DFT results

When Ge₃Si [#160] (ε_biax = -0.75% in the (0001) plane) is calculated with GFN1-xTB (tight binding), the volume per atom is 23.5 Å3/atom.